the Bethe-Salpeter equation (on r2SCAN's bands, from HSE06's gap) gives the vanadium molybdenum oxide V$_{2}$MoO$_{8}$ in P1 (gap: HSE06) a first bright exciton energy (based on the HSE06 gap) of 3.03 eV. the Bethe-Salpeter equation (on r2SCAN's bands, from HSE06's gap) predicts that Cs2SiF6 in Fm-3m (gap: HSE06) has a first bright exciton energy (based on the HSE06 gap) of 8.10 eV. the Bethe-Salpeter equation (on r2SCAN's bands, from HSE06's gap) gives CdXe$_{2}$Br$_{2}$ in P$\bar{3}$m1 (gap: HSE06) a first bright exciton energy (based on the HSE06 gap) of 4.00 eV. the Bethe-Salpeter equation (on r2SCAN's bands, from HSE06's gap) gives LiPO$_{3}$ (lithium metaphosphate) in C2/c (gap: HSE06) a first bright exciton energy (based on the HSE06 gap) of 6.94 eV. the Bethe-Salpeter equation (on r2SCAN's bands, from HSE06's gap) gives Rb2NaVO4 in P21/m (gap: HSE06) a first bright exciton energy (based on the HSE06 gap) of 3.05 eV. the Bethe-Salpeter equation (on r2SCAN's bands, from HSE06's gap) predicts that BaBO2Cl in P21 (gap: HSE06) has a first bright exciton energy (based on the HSE06 gap) of 6.03 eV. the Bethe-Salpeter equation (on r2SCAN's bands, from HSE06's gap) predicts that MgAl$_{2}$H$_{8}$ (magnesium aluminium hydride) in C2/m (gap: HSE06) has a first bright exciton energy (based on the HSE06 gap) of 4.39 eV. the Bethe-Salpeter equation (on r2SCAN's bands, from HSE06's gap) gives Rb3LiBe2F8 in P-3m1 (gap: HSE06) a first bright exciton energy (based on the HSE06 gap) of 7.53 eV. the Bethe-Salpeter equation (on r2SCAN's bands, from HSE06's gap) predicts that the lutetium magnesium titanium oxide Lu$_{2}$MgTiO$_{6}$ in P2$_{1}$/c (gap: HSE06) has a first bright exciton energy (based on the HSE06 gap) of 4.09 eV. the Bethe-Salpeter equation (on r2SCAN's bands, from HSE06's gap) predicts that K2LiInF6 in Fm-3m (gap: HSE06) has a first bright exciton energy (based on the HSE06 gap) of 6.15 eV. the Bethe-Salpeter equation (on r2SCAN's bands, from HSE06's gap) gives TlMgPS$_{4}$ in I222 (gap: HSE06) a first bright exciton energy (based on the HSE06 gap) of 3.52 eV. the Bethe-Salpeter equation (on r2SCAN's bands, from HSE06's gap) gives Pb5(AsO4)3Cl in P63/m (gap: HSE06) a first bright exciton energy (based on the HSE06 gap) of 4.22 eV.